Simulation summary

crystal, space group, functional, net moment [μB per formula unit]
Rb3CmSb2O6, "P-3m1, trigonal", DFT (r2SCAN), 0.00